Calculations on substitutional W at the Si site 4.9 Å below the Ni/Si-terminated NiSi(111) surface (axes b < a < c) with RPBE on rescaled rev-vdW-DF2 geometries (remark: the same calculation in rev-vdW-DF2 missed its lab check on pure metals) yield an E_sub (W replacing Si, solid W and Si as references) of 2.86 eV.
Calculations on an O atom (neighbours Ga at 1.88 Å (which has 4 O), Zn at 1.94 Å (4 O), In at 2.33 Å (5 O); 1.53 Å from the defect) at an O vacancy (charge +2; the missing O was bonded to 2 In, 1 Ga and 1 Zn; nearest metals Ga at 1.7 Å, Zn at 2.1 Å, In at 2.4 Å, In at 2.5 Å and In at 3.5 Å) in amorphous indium gallium zinc oxide with an atomic ratio of In:Ga:Zn = 2:3:1 with HSE06 on r2SCAN geometries (remark: such values missed their lab check; a learned potential made the glass; includes a lasting rearrangement of the glass) yield a C_Q (e²qQ/h) of ¹⁷O of 4.06 MHz and an asymmetry parameter of the nuclear quadrupole interaction of 0.80.
With PBEsol ΔSCF on r2SCAN+rVV10 geometries, we obtain for a Xe atom (no bond to the surface) of reacted XeF2 (split into Xe (with no bond to the surface), F (on Si) and HF (with H from the slab, with no bond to the surface)) on Si(111) with a full monolayer of H, one bound to each top Si atom (coverage 0.87 per nm²) (remark: not checked against measurements; other products may be lower) a Xe 3d5/2 CLS relative to Xe coordinated to 2 F in an isolated XeF2 molecule of -4.36 eV.
With r2SCAN, we obtain for an In atom (neighbours O at 2.05, 2.16, 2.16, 2.21 and 2.38 Å; nearest metal Zn at 3.19 Å; 2.38 Å from the defect) at an O vacancy (charge +2; the missing O was bonded to 3 In and 1 Ga; nearest metals In at 2.0 Å, In at 2.4 Å, In at 2.7 Å, Ga at 2.9 Å and In at 3.2 Å) in amorphous In-Ga-Zn oxide (In:Ga:Zn = 4:2:3) (remark: such values missed their lab check, which had only other elements; a learned potential made the glass; the sign means little, as η is near 1) a ¹¹⁵In nuclear quadrupole coupling constant (C_Q) of -277 MHz and an asymmetry parameter of the nuclear quadrupole interaction of 0.92.
With HSE06, we obtain for monoclinic (P21/c) Hf0.5Zr0.5O2 with Ti on 37.5% of the cation sites (stress-free, one quasi-random Ti12Hf10Zr10O64 cell) (remark: not checked against measurements) a mean electronic dielectric constant of 4.86.
With transition-state theory on optB88-vdW//r2SCAN+rVV10, we obtain for MoO2Cl2 adsorbed on a full inhibitor layer of butylphosphonic acid (bound by BuPO3H2 + OH* → PC4H10O3* + H2O; 0.7 per nm²) on methylated amorphous SiO2 (a model of SiOCH), with 2.8 Si-CH3 and 1.4 OH per nm² (1.45 nm² cell) (remark: not checked against measurements; one patch of a glass that a learned potential made; the slab may have a lower form; with estimated vibrations) an Arrhenius activation energy of molecular desorption at 400 °C of 0.83 eV, a lg(k_des/s⁻¹), molecular desorption, T = 250 °C of 9.3, a lg(k_des/s⁻¹), molecular desorption, T = 400 °C of 11.1 and a lg(k_des/s⁻¹), molecular desorption, T = 550 °C of 12.2.
Calculations on the reaction SiF2(CH3)2* → SiF(CH3)2* + F* on Mo(110) with rev-vdW-DF2 (remark: this method missed its lab check) yield an activation energy from the adsorbed reactant of 0.52 eV and an apparent activation barrier, referenced to the gas-phase reactant of 0.07 eV.
With HSE06 on r2SCAN geometries, we obtain for an In atom (neighbours O at 2.02, 2.07, 2.12, 2.19 and 2.35 Å; nearest metal Zn at 3.11 Å; 3.92 Å from the defect) at an O vacancy (charge +1; the missing O was bonded to 1 In, 2 Ga and 1 Zn; nearest metals Ga at 1.9 Å, Ga at 2.1 Å, In at 2.3 Å, Zn at 2.5 Å and Ga at 2.9 Å) in amorphous InGaZnO4 of low density (4.75 g/cm³) (remark: a learned potential made the glass; this form is never the stable one in HSE06) a s contribution to the local spin moment in the PAW sphere of 0.005 electrons, an atomic p spin population (PAW sphere) of 0.001 electrons and a d-orbital spin population in the atom's PAW sphere of 0.000 electrons.